formula & space group & functional & remark & Pt3Cu4–Co3Cu4 mixing energy (R3 endmembers as reference) [meV/atom] \\
\hline
Co2PtCu4 & P1 & optB88-vdW & doubtful: it includes the strain energy of another functional's geometry & -11.20 \\